compound & symmetry & system & method & result \\
\hline
La2GaSi2Ge & P-6m2 & on the lattice of La2GaAl2Ge & HSE06 & calculated bandgap 0.00 eV \\
orthorhombic SnAg3 & - & - & SCAN+rVV10 & density of electronic states g(E) within roughly 0.2 eV on either side of the Fermi level 0.247 states/eV per atom \\